crystal  space group  case  functional  Cu–Te nearest-neighbour bond length for charge -2 [Å]  displacement of Cu from the lattice site in charge state -2 [Å]
rhombohedral Sb₂Te₃  R-3m  Sb-site Cu (CuSb)  HSE06  2.54  1.13